First-principles data

r2SCAN gives Al12Au7La2 (space group P-3) a mean Bader atomic volume of lanthanum of 21.9 Å^3, a mean Bader atomic volume of gold of 34.8 Å^3 and a mean Bader atomic volume of aluminum of 8.9 Å^3.
r2SCAN predicts that K2Ge4O7 (space group P-3m1) has a mean atomic volume of 16.2 Å3/atom.
r2SCAN gives Rh3Ir2Pt4 (space group C2/m) a Fermi-level DOS projected onto Rh 4d orbitals (per eV per Rh atom) of 1.69, a Fermi-level DOS projected onto Ir 5d orbitals (per eV per Ir atom) of 1.66 and a Fermi-level DOS projected onto Pt 5d orbitals (per eV per Pt atom) of 1.07.
r2SCAN gives Y3NbRu4 (space group P4/mmm) a mean atomic volume of 18.5 Å3/atom.
r2SCAN gives SrBiO(AsO4) (space group P-1) a r2SCAN band gap without spin-orbit coupling of 3.86 eV.
r2SCAN+rVV10 gives C32H30Cl4N4O4 (space group P-1) a mean Bader atomic volume of carbon of 9.8 Å^3, a mean Bader atomic volume of hydrogen of 6.3 Å^3, a mean Bader atomic volume of oxygen of 17.9 Å^3, a mean Bader atomic volume of nitrogen of 11.7 Å^3 and a mean Bader atomic volume of chlorine of 30.7 Å^3.
r2SCAN+rVV10 gives La3P (space group Pnma) a real permittivity ε′ at 633 nm of -8.6 and an ε2 at 633 nm of 18.
r2SCAN predicts that Be2Ta3B4 (space group C2/m) has a Ta 5d PDOS per atom integrated over occupied states of 3.9, an occupied Ta 5d band center relative to the Fermi level of -4.22 eV, a B 2p PDOS per atom integrated over occupied states of 2.5 and an occupied B 2p band center relative to the Fermi level of -5.47 eV.